B at the bcc W Σ9 (221)[1-10] symmetric tilt GB, A = 0.90 nm² per solute; RPBE (remark: the same calculation in r2SCAN missed its lab check); segregation energy from an interstitial site in bulk W (negative if bound) (most stable site): -3.22 eV